DFT results

HfO2 [Pca21], N on O's site next to Si on Hf's site; PBE0 (remark: N_O–Si_Hf(+4) has rearranged away from the named sites); pairing energy (positive means attraction) for N_O (q = +3) + Si_Hf (q = +1) ⇌ (N_O-Si_Hf) (q = +4): 2.89 eV